DFT results

Task: estimate the PBEsol result for Sc3Ru2PdIn3 [P-62m].
Answer: elastic constant C33 121.6 GPa, elastic constant C44 50.41 GPa, Poisson's ratio (Hill average) 0.395, longitudinal speed of sound in a polycrystal 4.421 km/s, transverse speed of sound in a polycrystal 1.844 km/s and elastic Debye temperature 235.0 K